Calculated properties

Calculations on the gas-phase reaction TiCl3(OEt) → TiCl3 + OEt with ωB97M-V//PBE0-D3(BJ) (remark: not checked against measurements; unsure, as CCSD(T) disagrees) yield a DH_298 (bond dissociation enthalpy) of 370.4 kJ/mol, a Gibbs energy change on reaction at 298 K and 1 bar of 318 kJ/mol, a Gibbs energy change on reaction at 500 K and 1 bar of 280 kJ/mol and a Gibbs energy change on reaction at 700 K and 1 bar of 242 kJ/mol.

With r2SCAN, we obtain for an O atom (bonded to 3 Ga; 2.21 Å from the defect) at an O vacancy (charge 0; the missing O was bonded to 3 Ga; nearest metals Ga at 1.4 Å, Ga at 1.5 Å, Ga at 2.3 Å, Ga at 3.2 Å and Ga at 3.6 Å) in non-crystalline Ga2O3 (remark: such values missed their lab check; a learned potential made the glass) a ¹⁷O quadrupolar coupling constant C_Q of 4.61 MHz and a η (EFG) of 0.14.

Calculations on HF on hydroxyl-covered monoclinic HfO2 (-111) with μ1-OH, bridging OH and H2O densities of 2.3, 2.3 and 2.3 nm⁻², respectively (molecular adsorbate, areal density 0.76 nm⁻²) with RPBE-D3//r2SCAN+rVV10 (remark: not checked against measurements; at best metastable, as a reacted form is lower in r2SCAN+rVV10) yield an E_slab+ads − E_slab − E_ads,free of -0.68 eV.

With r2SCAN-D4//ωB97X-D3(BJ), we obtain for gas-phase silyl group transfer between SnCl4 and SiH4 producing Sn(SiH3)Cl3 and HCl (remark: not checked against measurements) an activation enthalpy at 298 K relative to the separated reactants on the singlet surface of 172.3 kJ/mol.

With PBEsol on r2SCAN+rVV10 geometries, we obtain for rutile TiO2 with 2 Ga for Ti and 2 Cl for O in 8 formula units (lowest arrangement found, stress-free, space group Cm, the ideal rutile cell's axes a ≤ b) (remark: this method missed its lab check) an ε_∞ along a of 5.52, an ε_∞ along b of 5.52 and a high-frequency relative permittivity parallel to the c axis of 6.64.

Calculations on Ni on Mg's site in MgO (Fm-3m) (charge +2, no free-carrier scattering, 1e20 defects/cm³) with r2SCAN + T-matrix and Boltzmann transport (remark: this method missed its lab check on dopants that give free carriers; the defect's scattering is probably a little low) yield a defect contribution to the mean phonon scattering rate at 2 THz of 0.26 ns⁻¹, a defect contribution to the mean phonon scattering rate at 3 THz of 1.5 ns⁻¹, a defect contribution to the mean phonon scattering rate at 4 THz of 6.8 ns⁻¹, a defect contribution to the mean phonon scattering rate at 6 THz of 89 ns⁻¹, a defect contribution to the mean phonon scattering rate at 8 THz of 100 ns⁻¹ and a defect contribution to the mean phonon scattering rate at 12 THz of 140 ns⁻¹.

With optB88-vdW//r2SCAN+rVV10, we obtain for the reaction HCOOH → CHO2* + H* (by C-H scission) on clean (0001) surface of ruthenium (1.01 nm² supercell) (remark: r2SCAN+rVV10 missed its lab check on barriers; a lower path may exist; the saddle may be that of another motion) a barrier height measured from the adsorbed state of 0.38 eV and a saddle-point energy relative to the isolated reactants of -0.46 eV.

Calculations on CH3C(CH2)(CH3)NH2 on N/Ti-terminated TiN(100) with optB88-vdW//rev-vdW-DF2 (remark: the same calculation in rev-vdW-DF2 missed its lab check) yield a formation energy (gas-phase references: CH4, NH3, H2) of 2.01 eV.

With PBEsol ΔSCF on r2SCAN geometries, we obtain for carbon at the aluminum position adjacent to carbon at the aluminum position in alpha-aluminium oxide (R-3c) (charge -2, atom: O with 3 Al at 1.74 to 1.82 Å, 2.0 Å from the defect) (remark: such values missed their lab check) an O 1s binding energy shift with respect to the pristine bulk of -1.99 eV.

Calculations on Al atom adsorbed on the surface of a freestanding 1T-HfSe2 monolayer with HSE06 (remark: a carrier spreads over the cell; such sites, shapes and spins missed their lab check) yield a M_tot (spin only, q = 0) of 1 μ_B, a d_min(Al–Se) in charge state 0 of 2.75 Å, a height of the Al atom above the outermost atomic plane (q = 0) of 1.72 Å and a Bader charge on Al (q = 0) of 0.90 e.

Calculations on hydrogen in an interstitial position in nickel monosilicide (Pnma) (other low-energy H position, 2 Ni + 2 Si coordination, distance to nearest ideal Ni site 1.58 Å) with PBEsol on rescaled r2SCAN geometries (remark: not checked against measurements) yield an energy relative to the most stable r2SCAN site (H with 3 Ni and 2 Si neighbors) excluding zero-point energy of 0.26 eV.

With RPBE on rescaled r2SCAN geometries, we obtain for a freestanding (100) thin film (t = 0.41 nm) of elemental silver (Fm-3m) (conduction along [001] at 300 K, 2 atomic planes thick) (remark: not checked against measurements) a width-normalized ballistic conductance of 5.20 G₀/nm, a specific ballistic conductance G_b/A of 0.957 ×10¹⁵ S/m², a (G_bal/A)/(G_bal/A)_bulk of 1.16 and a fraction of bulk conductivity at the same constant scattering time of 1.08.

Calculations on the Cu_n cluster (n = 4) on a clean wurtzite ZnO(10-10) slab (lowest-energy 3D or upright configuration) with r2SCAN+rVV10 yield a shortest Cu-Cu distance in the cluster of 2.23 Å, a minimum distance to surface O atoms of 1.85 Å, a total Bader charge of the cluster of 0.38 e, a net spin magnetization of the cluster by Hirshfeld partitioning of 0.0 μ_B and a cluster–substrate binding energy excluding the relaxation of the detached cluster (positive = bound) of 4.85 eV.

Calculations on a recoiling Si atom in Si (Fd-3m) (bonded to 4 Si, 144-atom cell at 0 K, kicked along [-1 0.03 0.54], 40° from pointing at a bonded neighbour, on a line that passes 1.1 Å from the Si atom 3.7 Å ahead, one trajectory after a recoil of 24.8 eV) with r2SCAN molecular dynamics (remark: from the last frame, without relaxing) yield a final number of silicon vacancies (V_Si) of 0.00, a residual misplaced atom count (interstitial, shifted or anti-site) of 2, a number of same-species replacements of 0.00 and a final PKA distance d_final from its starting site of 1.3 Å.

Calculations on an O vacancy in amorphous In-Ga-Zn oxide (In:Ga:Zn = 1:4:1) (174-atom sample no. 1) with HISS (remark: a learned potential made the glass; not checked against measurements; corrected for the glass's own relaxation) yield an energy separation E_C − E_T for the +2/0 transition between the lowest-energy sites of the two charge states of -0.03 eV.

Calculations on a surface O atom (bonded to Ga, and to Si of the adsorbate; 0.2 Å above the adsorbate-free surface's top heavy atom) beside reacted SiH4 (split into SiH3 (on O) and H (on Ga)) on clean a-InGaZnO4 slab (θ = 0.86 nm⁻²) with r2SCAN on r2SCAN+rVV10 geometries (remark: one small patch, and a learned potential made the glass; other products may be lower) yield a ground-state Bader charge of O of -1.46 e and a final-state Bader charge of O, including the core-hole charge of -0.83 e.

With r2SCAN, we obtain for Fe migration by the interstitial mechanism in alpha-quartz SiO2 (P3221) (path: the lowest for long-range travel along one line, charge +1) (remark: not checked against measurements) a migration barrier of 0.12 eV and a migration volume (positive if pressure raises the barrier) of -3.5 Å³.

With r2SCAN, we obtain for interstitial Mg in α-quartz GeO2 (P3121) a Bader charge of the Mg atom in charge state +2 of 1.77 e and a Bader charge of the Mg atom in charge state 0 of 1.77 e.

With r2SCAN ΔSCF on r2SCAN+rVV10 geometries, we obtain for a Cl atom (bonded to 3 F, and to N of the surface) of intact adsorbed ClF3 on amorphous Si3N4 with NH2 and NH surface densities of 4.3 and 4.3 nm⁻², respectively (θ = 0.86 nm⁻²) (remark: its lab check passed, but had no case like this; one small patch, and a learned potential made the glass; the surface is metastable, as it has a lower form; at best metastable, as a reacted form is lower; less sure, as electrons probably drifted into a level that the hole pulls down) a Cl 2p3/2 BE (vs. E_vac of the adsorbate-free surface, one-point calibration to experiment) of 207.14 eV.

With a collision-limit estimate on CCSD(T)//PBE0-D3(BJ), we obtain for the gas-phase reaction [Cd(NMe2)2]2 → 2 Cd(NMe2)2 (remark: not checked against measurements) a log₁₀ of the upper-bound high-pressure-limit rate coefficient in s⁻¹ at 200 °C of 3.9, a log₁₀ of the upper-bound high-pressure-limit rate coefficient in s⁻¹ at 300 °C of 6.6 and a log₁₀ of the upper-bound high-pressure-limit rate coefficient in s⁻¹ at 400 °C of 8.5.

Calculations on the (5 -1 1) free surface of nickel monoaluminide (Pm-3m) (unreconstructed, vicinal to Al-ended (100), lowest-energy edge termination in PBEsol at midway chemical potentials, whose least coordinated atom is Al with 7 neighbours, with 1 fewer Al atom per period than the crystal and its terraces would have) with r2SCAN+rVV10 on rescaled PBEsol geometries (remark: not checked against measurements) yield a surface energy (chemical potentials midway between the pure elements' limits) of 2.45 J m-2.

Calculations on the surface reaction IrCl2* → IrCl* + Cl* on the Si-terminated IrSi(011) surface (axes b < a < c) with harmonic transition-state theory on r2SCAN+rVV10//rev-vdW-DF2 (remark: the same calculation in rev-vdW-DF2 missed its lab check on barriers; the saddle has no imaginary mode on a rigid slab) yield a log10 k_fwd (s⁻¹) at 200 °C of 11.6, a log10 k_fwd (s⁻¹) at 300 °C of 11.7, a log10 k_fwd (s⁻¹) at 400 °C of 11.8 and a common logarithm of the rate constant of the back reaction in s⁻¹ per site, at 300 °C and unit coverages of 6.4.

Calculations on GaMe3 adsorbed on bare Rh(111) (coverage 1.01 per nm², reacted: split into GaCH3 (on Rh) and 2 × CH3 (on Rh), 2 Ga-C bonds opened) with r2SCAN+rVV10 yield a shortest bond from adsorbate Ga to surface Rh of 2.42 Å, a shortest bond from adsorbate C to surface Rh of 2.12 Å and a shortest bond from adsorbate H to surface Rh of 1.84 Å.

Calculations on Si randomly substituted for Ti in titanium monocarbide (Fm-3m) (concentration 12% on the titanium sublattice, 5.8 per 100 sites overall, frozen ions, orientationally averaged) with PBEsol + Kubo-Greenwood (remark: not checked against measurements; the extrapolation to zero broadening is over 20% unsure; may be somewhat high, as the method gives the perfect crystal a resistivity too; functionals differ widely on it) yield a ρ_0 of 32.0 μΩ·cm and a residual resistivity per unit defect concentration of 5.5 μΩ cm per % of sites.